DFT results

Compound	Case	Functional	Remark	Result
clean InP(110) slab	In atom (in C2H6In; bonded to 2 C, and to P and In of the surface) of reacted InMe3 (split into C2H6In (on In and P) and CH3 (on P)), adsorbed at an areal density of 0.68/nm²	HSE06 ΔSCF on r2SCAN+rVV10 geometries	not checked against measurements; other products may be lower	indium 3d5/2 core-electron binding energy relative to that of In bonded to 3 C in an isolated In(CH₃)₃ molecule -2.07 eV
clean (111) facet of bixbyite-structured In2O3	surface In atom (bonded to 4 O, and to Cl of the adsorbate; 0.8 Å below the adsorbate-free surface's top heavy atom) beside reacted TiCl4 (split into Cl3Ti (on In and O) and Cl (on In)), adsorbed at an areal density of 0.56/nm²	PBEsol ΔSCF on r2SCAN+rVV10 geometries	its lab check passed, but had no case like this; other products may be lower	E_B(In 3d5/2) − E_B(substrate In 3d5/2) 0.25 eV
clean In0.5Ga0.5As(110) slab	surface In atom (bonded to 3 As, and to N of the adsorbate; 0.4 Å below the adsorbate-free surface's top heavy atom) beside intact adsorbed SiMe3(NMe2), adsorbed at an areal density of 0.69/nm²	r2SCAN ΔSCF on r2SCAN+rVV10 geometries	its lab check passed, but had no case like this; the alloy is an ordered stand-in	E_B(In 3d5/2) − E_B(substrate In 3d5/2) 0.13 eV; initial-state component of the In 3d5/2 binding energy shift with respect to the substrate line -0.05 eV; ΔBE_final(In 3d5/2) vs. substrate peak 0.18 eV